Calculated properties

Calculations on a N(i) center in 4H-CSi (4H polytype, neutral, 1 unpaired electron) with r2SCAN + T-matrix (remark: not checked against measurements; leaves out scattering by the defect's spin or reorientation) yield a lowest phonon scattering resonance frequency (sharp or broad) from phase-shift analysis of 6.6 THz.
With HSE06 (partly with r2SCAN force constants) + T-matrix, we obtain for a P(Zn) center in GaInO4Zn (R3m) (ordered model, charge +3) (remark: not checked against measurements; the defect's scattering is probably a little low; a charged defect's resonance can depend on the cell's size; the real, disordered material conducts heat much less well) a lowest phonon scattering resonance frequency (sharp or broad) from phase-shift analysis of 2.6 THz.
With PBEsol (partly with r2SCAN force constants) + T-matrix, we obtain for a Sc(Mg) center in MgO (Fm-3m) (charge +1) (remark: not checked against measurements; the defect's scattering is probably a little low; a charged defect's resonance can depend on the cell's size) a lowest phonon scattering resonance frequency (sharp or broad) from phase-shift analysis of 11 THz.